Calculated properties

* adsorbate-free Rh(111), N atom (bonded to H and 2 C, and to Rh of the surface) of intact adsorbed HNMe2, adsorbate coverage of 1.01 per nm²: r2SCAN ΔSCF on r2SCAN+rVV10 geometries (remark: its lab check passed, but had no case like this) EB(N 1s) (EF = 0, calibrated to one experimental line) 399.92 eV
* bare Ru(0001), full inhibitor layer of butyltrihydroxysilane (bound by Si(nBu)(OH)3 → SiC4H11O3* + ½ H2), 1.57 nm² cell, 5.1 molecules per nm²: r2SCAN+rVV10 (remark: some protons have moved) work function (WF) 3.32 eV
* clean tungsten (110) surface, tricarbonyl(cycloheptatriene)molybdenum adsorbed on a full inhibitor layer of 3-hexyne (bound by hexyne → C6H9* + ½ H2; 3.4 per nm²), surface cell area 1.48 nm²: r2SCAN+rVV10 (remark: not checked against measurements) molecular adsorption energy, E(surface + molecule) − E(surface) − E(molecule) -0.63 eV
* InGaZnO4 (amorphous, quench rate = 270 K/ps), In atom (bonded to 6 O; 3.58 Å from the defect) at an O vacancy holding one H (charge -1; as H on metal; the missing O was bonded to 1 In, 1 Ga and 1 Zn; nearest metals Zn at 1.6 Å, In at 2.0 Å, Ga at 2.5 Å, Zn at 3.1 Å and Zn at 3.5 Å): HSE06 on r2SCAN geometries (remark: such values missed their lab check, which had only other elements; a learned potential made the glass; it may ionize in a larger cell; metals trap two of the electrons, and in HSE06 such forms are almost never as stable as charge +1; includes a lasting rearrangement of the glass) ¹¹⁵In NMR quadrupolar coupling parameter C_Q 327 MHz
* TaNiB2 [Pnma], r²SCAN geometry, b < a < c setting: LAK + Boltzmann transport with a constant relaxation time (remark: the same calculation in r2SCAN missed its lab check on Hall coefficients for a constant mean free path; a component's sign depends on the scattering that is assumed; so anisotropic that a polycrystal's value can lie far from the mean) ordinary RH (B ∥ a, B → 0, 295 K) 0.954 ×10⁻¹⁰ m³/C, normal Hall coefficient at 295 K (low field along b, negative for n-type conduction) 8.66 ×10⁻¹⁰ m³/C, weak-field ordinary Hall constant at 295 K for a c-axis field (positive if hole-like) 0.095 ×10⁻¹⁰ m³/C, ordinary Hall effect (OHE) coefficient averaged over orientations at 295 K (weak field, negative for electrons) 3.24 ×10⁻¹⁰ m³/C
* Pca2_1 HfO2 (001) slab in vacuum (8 cation layers), c as polar axis, positive polar surface functionalized with OH⁻ and negative one with H⁺, areal density 1 per 26 Å² each: LDA on r2SCAN+rVV10 geometries (remark: not checked against measurements; sensitive to the arrangement of H) vacuum level on the side the polarization points toward minus that on the opposite side 0.26 eV
* clean Si(100)-p(2×2) with buckled dimers, C atom (bonded to O and 2 C, and to Si of the surface) of intact adsorbed acetone, adsorbate coverage of 0.85 per nm²: r2SCAN+rVV10 r(C-O) 1.47 Å, C–C bond length 1.51 Å, carbon–silicon bond distance to the surface 1.99 Å, vertical offset Δz from the highest non-H atom of the pre-adsorption surface 1.5 Å
* gas-phase reaction W(NMe2)6 + NH3 → W(NH2)(NMe2)5 + HNMe2: ωB97M-V//PBE0-D3(BJ) (remark: not checked against measurements) heat of reaction at 298 K (ΔH, negative if exothermic) 16.6 kJ mol⁻¹, free energy change ΔG for the reaction at 298 K, 1 bar 0.0 kJ mol⁻¹, free energy change ΔG for the reaction at 500 K, 1 bar -10 kJ mol⁻¹, free energy change ΔG for the reaction at 700 K, 1 bar -20 kJ mol⁻¹
* a 4-atom Ni cluster on monolayer WS2, unreacted with the surface: r2SCAN+rVV10 (remark: this method missed its lab check) energy of the heaped or upright form less the flat-lying form 0.29 eV
* adsorbate-free Co(0001), surface Co atom (bonded to 9 Co, and to W of the adsorbate; 0.1 Å above the adsorbate-free surface's top heavy atom) beside reacted W(CO)6 (split into C5O5W (on Co) and CO (on Co)), adsorbate coverage of 1.19 per nm²: r2SCAN ΔSCF on r2SCAN+rVV10 geometries (remark: its lab check passed, but had no case like this; its calibration, in a metal, may not carry over; other products may be lower; about the mean of a spin-split line) EB(Co 2p3/2) (EF = 0, calibrated to one experimental line) 778.31 eV
* alpha-aluminum oxide, substitutional iridium on the aluminum site, overall spin moment 1 μB when the defect charge is -1, 2 μB when it is -2: r2SCAN (remark: one charge is never the lowest (negative U); the spin is unsure; such barriers missed their lab check, and real ones can be far lower) classical electron-capture energy barrier from the crossing of the configuration-coordinate curves, initial charge -1 0.12 eV
* CH3NCH adsorbed on Si-terminated TaSi2(10-12): rev-vdW-DF2 adsorbate net charge from Bader charge analysis -1.68 e, work function change upon adsorption at one adsorbate per 1.53 nm² -0.35 eV, highest unscaled harmonic adsorbate frequency ω_max 3015 cm-1
* Mo(C6H6)2 on am-SiO2 with a surface Si-CH3 concentration of 4.1×10¹⁴ cm⁻², adsorbed as the whole molecule, 0.69 per square nanometre: RPBE-D3//r2SCAN+rVV10 (remark: not checked against measurements; one small patch, and a learned potential made the glass) adsorption energy, negative when adsorption is favourable -0.58 eV
* Mg_Zn-H complex near the a-Al2O3/a-InGaZn4O7 interface, depth in a-InGaZn4O7 = 2.4 Å, relative to interface 1: r2SCAN (remark: one site in one model; not checked against measurements) dissociation energy for release of a free H atom, EF = E_VBM of a-InGaZn4O7 4.35 eV, energy released on binding a free H atom, with the Fermi level at mid-gap of amorphous InGaZn4O7 3.69 eV, energy gain on capture of a free H atom (positive if bound), Fermi level at the a-InGaZn4O7 conduction band minimum 3.03 eV
* bond scission of adsorbed SiCl2N(CH3)2 that gives N(CH3)2* and SiCl2* on the Si-terminated (10-12) surface of NbSi2: rev-vdW-DF2 dTS(N-Si), breaking bond 3.04 Å, abs(ν_imag) at the TS, rigid slab 45 cm-1, total net Bader charge of the adsorbed species in the TS geometry -0.90 e, zero-point energy correction to the forward activation energy -0.06 eV
* amorphous oxide with a metal composition of In:Ga:Zn = 1:3:2, O atom (bonded to 1 In, 2 Ga and 1 Zn at 1.93 to 2.16 Å), quenched sample no. 7, free of defects: LAK on r2SCAN geometries (remark: such values missed their lab check; a learned potential made the glass) ¹⁷O quadrupolar coupling constant C_Q -2.05 MHz